DFT results

NiMoP2 in P6_3/mmc, neutral interstitial nickel, 32-atom supercell, referenced to the pure elements
functional: PBE
remark: doubtful: it includes the strain energy of another functional's geometry
formation energy: 1.6 eV

In4PAs3 in R3m, neutral phosphorus-on-arsenic antisite (site 1 of 3), 32-atom supercell, referenced to the pure elements
functional: PET-OMat-S (machine-learned potential)
formation energy: 0.0 eV

InAl2Sb3 in P1, neutral indium vacancy (site 1 of 2), 24-atom supercell, referenced to the pure elements
functional: PET-OMAD-S (machine-learned potential)
formation energy: 2.4 eV

alpha-WO3 in P4/ncc, neutral hydrogen interstitial defect, supercell size: 32 atoms, chemical potential limit: W-rich
functional: PBEsol
formation energy: -0.6 eV

AgCuAl in P3m1, neutral Cu vacancy, 27-atom cell, from the pure elements
functional: optB88-vdW
formation energy: 0.7 eV

Sr2In2GaPb in P3m1, neutral interstitial gallium, 24-atom supercell, referenced to the pure elements
functional: PBE
formation energy: 0.1 eV

Ga2PSb in R3m, neutral interstitial antimony, 28-atom supercell, referenced to the pure elements
functional: LDA
remark: doubtful: it includes the strain energy of another functional's geometry
formation energy: 2.2 eV

KLiTe in P4/nmm, neutral lithium-on-tellurium antisite, biaxially strained by +1.5% in the (001) plane, supercell of 24 atoms, pure-element chemical potentials
functional: PET-OMat-S (machine-learned potential)
formation energy: 4.5 eV

Al3V3C4O4 in Pm, neutral oxygen vacancy (next to 3 V), 28-atom supercell, referenced to the pure elements
functional: optB88-vdW
remark: doubtful: it includes the strain energy of another functional's geometry
formation energy: 5.2 eV

MgZn4SSe4 in R3m, neutral selenium vacancy (site 3 of 4), 30-atom supercell, referenced to the pure elements
functional: SevenNet-0+D3(BJ) (machine-learned potential)
formation energy: 3.7 eV

Hf2ZrTiO8 in P-42m, neutral interstitial titanium, 24-atom supercell, referenced to the pure elements
functional: PBEsol
formation energy: 1.4 eV

Mg2GeSiO6 in R3, neutral oxygen vacancy (site 1 of 2), 40-atom supercell, referenced to the pure elements
functional: PBEsol
formation energy: 6.0 eV

Ge3Si3N8 in R3, neutral nitrogen vacancy (next to 3 Ge), 28-atom supercell, referenced to the pure elements
functional: PET-OMat-S (machine-learned potential)
formation energy: 2.1 eV

Ga4TeSe2S in P3m1, neutral tellurium-on-selenium antisite (site 1 of 2), 32-atom supercell, referenced to the pure elements
functional: PBE+D3(BJ)
remark: doubtful
formation energy: 0.6 eV

Ag3Cu3Sn2 in Pmm2, neutral Ag vacancy (site 2 of 2), under -0.75% of biaxial strain in the (100) plane (on the ordered crystal's own axes), 32-atom cell, from the pure elements
functional: LDA
formation energy: 0.1 eV

TiRuIrAl in P4mm, neutral ruthenium-on-iridium antisite, 32-atom supercell, referenced to the pure elements
functional: PW91
remark: doubtful: it includes the strain energy of another functional's geometry
formation energy: 0.0 eV

HfWO4 in P4/mmm, neutral tungsten-on-hafnium antisite, 24-atom supercell, referenced to the pure elements
functional: PET-OMAD-S (machine-learned potential)
formation energy: 5.7 eV

Ba2TiTaO6 in P4/mmm, neutral H interstitial, 30-atom cell, from the pure elements
functional: BLYP
remark: doubtful: it includes the strain energy of another functional's geometry
formation energy: 1.9 eV

Ga5AlAs6 in R3, neutral arsenic-on-aluminum antisite, 48-atom supercell, referenced to the pure elements
functional: r²SCAN+rVV10
remark: doubtful: it includes the strain energy of another functional's geometry
formation energy: 2.5 eV

MgHgS2 in R3m, neutral Mg-on-Hg antisite, 28-atom cell, from the pure elements
functional: PBEsol
remark: doubtful: it includes the strain energy of another functional's geometry
formation energy: -2.4 eV

ZnSiN2 in R3m, neutral N vacancy (next to 3 Si and 1 Zn), 28-atom cell, from the pure elements
functional: PBE
formation energy: 4.5 eV

Al2PAs in P3m1, neutral aluminum vacancy (site 5 of 6), 48-atom supercell, referenced to the pure elements
functional: MACE-MPA-0 (machine-learned potential)
formation energy: 4.2 eV

Sn3Si5 in Cmm2, neutral tin vacancy (next to 3 Si and 1 Sn), supercell size: 32 atoms, chemical potential limit: Si-rich
functional: r²SCAN
formation energy: 2.6 eV

FeSi-type RuSi in P213, neutral Ru vacancy, 32-atom cell, Ru-rich
functional: PET-OMAD-S+D3(BJ) (machine-learned potential)
formation energy: 1.6 eV

MgZn5O6 in P3m1, neutral oxygen vacancy (site 3 of 6), 36-atom supercell, referenced to the pure elements
functional: PBE
formation energy: 5.2 eV

NbW2MoSe8 in P-6m2, neutral Se-on-W antisite, 36-atom cell, from the pure elements
functional: rev-vdW-DF2
formation energy: 4.3 eV

A15 Nb3Os in Pm-3n, neutral Os vacancy, 32-atom cell, Nb-rich
functional: SevenNet-0 (machine-learned potential)
formation energy: 2.5 eV

In2Al2As3Sb in R3m, neutral aluminum-on-antimony antisite, 32-atom supercell, referenced to the pure elements
functional: PBEsol
formation energy: 1.0 eV

Cu3Sn in P63/mmc, neutral N interstitial, 24-atom cell, Cu-rich
functional: PBEsol
formation energy: 2.3 eV

Sn3GeO8 in Cmmm, neutral tin vacancy (site 1 of 2), 24-atom supercell, referenced to the pure elements
functional: PBE
formation energy: 10.9 eV

MoSi3C4 in Cm, neutral silicon vacancy (site 3 of 6), 32-atom supercell, referenced to the pure elements
functional: PBE
formation energy: 5.1 eV

Li2ClBr in R-3m, neutral chlorine-on-bromine antisite, 28-atom supercell, referenced to the pure elements
functional: revPBE+D3(BJ)
remark: doubtful: it includes the strain energy of another functional's geometry
formation energy: -0.3 eV